First-principles data

## cubic MgSc6S8 [Fm-3m, #225]
r²SCAN results
density: 3.26 g/cm³
energy above the convex hull of competing phases: 15 meV per atom
cohesive energy (E_coh): 5.40 eV per atom
Fermi-level density of states: 0.30 per eV per atom

## monoclinic MgRuO4 [P2/c, #13]
r²SCAN results
density: 4.89 g/cm³
energy above the convex hull of competing phases: 43 meV per atom
cohesive energy (E_coh): 4.83 eV per atom